We ran r²SCAN on rhombohedral Ti$_2$FeCoSb$_2$ in R3m, rhombohedral and found that its ΔH$_f$ is -0.48 eV/atom.

We ran r2SCAN+rVV10 on the (101) surface of K2TeBr2Cl4 in I4/m and found that its surface energy σ is 0.14 J/m².

When the (103) surface of tetragonal Co2ErSi2 in I4/mmm, #139 (without spin polarization) is calculated with r²SCAN, the work function is 4.22 eV.

When monoclinic KBiO$_2$ in C2/c, monoclinic is calculated with DD-r2SCANH with spin-orbit coupling, the excess of the smallest direct bandgap over the fundamental bandgap at the DD-r2SCANH level is 0.00 eV.

We ran r²SCAN on orthorhombic CaLaAlO$_4$ in P2$_1$2$_1$2$_1$, orthorhombic and found that its magnetic moment is 0.00 Bohr magnetons per atom.

We ran r2SCAN+U on Fe4SmLa3O12 in Pm, no. 6 and found that its frequency of the lowest-lying optic mode at the zone centre is 85 cm^-1.

When triclinic InWO$_4$ in P$\bar{1}$, triclinic is calculated with r2SCAN+rVV10, the ρ$_{calc}$ is 8.49 g/cm^3, the E$_{hull}$ (compound itself excluded from the hull) is 34 meV/atom and the energy of cohesion is 5.83 eV/atom.

When cubic LiCaSb in F$\bar{4}$3m, cubic is calculated with r²SCAN, the computed band gap E$_g$ is 1.00 eV.

When triclinic Bi$_{12}$In$_3$CrO$_{28}$ in P1, triclinic is calculated with r²SCAN, the shear elastic modulus is 41 GPa and the Young's modulus E is 104 GPa.

We ran HSE06 on orthorhombic Mg$_2$SnO$_4$ in Pbam, orthorhombic and found that its ΔH$_f$ is -2.29 eV/atom.

We ran r²SCAN on orthorhombic PbZn$_2$GeN$_4$ in Pmn2$_1$, orthorhombic and found that its volume per atom is 12.8 Å3/atom.

We ran r²SCAN on tetragonal ScMn$_2$Al$_5$ in I4/mmm, tetragonal and found that its root-mean-square band velocity at E$_F$ is 3.69 10⁵ m/s, its ω$_p$,a is 3.36 eV, its b-axis plasma frequency is 3.36 eV and its intraband plasma frequency for c-axis polarisation is 1.36 eV.

We ran r²SCAN on a (111)-oriented surface of cubic Pd$_2$MnSn in Fm$\bar{3}$m, cubic and found that its work function is 3.84 eV.

When cubic Ca$_4$Al$_6$O$_{13}$ in I$\bar{4}$3m, cubic is calculated with DD-r2SCANH, the computed band gap E$_g$ is 7.65 eV.

We ran DD-r2SCANH with spin-orbit coupling on cubic CuIn$_5$S$_8$ in F$\bar{4}$3m, cubic and found that its excess of the smallest direct bandgap over the fundamental bandgap at the DD-r2SCANH level is 0.08 eV.

When rhombohedral SrCu$_2$Ga in R$\bar{3}$m, rhombohedral is calculated with r2SCAN+rVV10, the ΔH$_f$ is -0.27 eV/atom.